Calculated properties

Task: estimate the HSE06 result for V_O near the SiO₂/Si(001) interface, model 3 (5.7 Å into the amorphous SiO2 from interface 1, total charge 0, reaction: Si-Si + NH3 → Si-NH2 + H-Si) (remark: one path at one site in one model; an end point may not be fully relaxed; may include a change elsewhere in the stack; not checked against measurements).
Answer: energy of the initial state with respect to the neutral site plus free NH₃ -0.17 eV, transition-state energy relative to the isolated neutral site and gas-phase NH₃ 0.80 eV and ΔEFS vs. neutral site + NH₃(g) -1.40 eV

Task: estimate the r²SCAN+rVV10 result for an O vacancy near the interface of m-HfO₂(001) on a-SiO₂ (2.2 Å into the amorphous SiO2 from interface 1, total charge 0, reaction: among the atoms of Si-Si + NH3, a step that breaks Si-Si and N-H and forms Hf-O, Hf-N, Hf-O, Si-O and Si-H) (remark: one path at one site in one model; not checked against measurements).
Answer: energy of the initial state with respect to the neutral site plus free NH₃ -0.69 eV and ΔEFS vs. neutral site + NH₃(g) -3.00 eV

Task: estimate the HISS result for a regular Si-N bond at the nitrogen-treated SiO₂/4H-SiC interface, polar faces (0.3 Å into the amorphous SiO2 from interface 1, the Si face, (0001), of 4H-SiC against nitrided SiO2, total charge 0, reaction: Si-N + NH3 → Si-NH2 + H-N) (remark: one path at one site in one model; not checked against measurements).
Answer: energy of the initial state with respect to the neutral site plus free NH₃ 0.05 eV and ΔEFS vs. neutral site + NH₃(g) 2.50 eV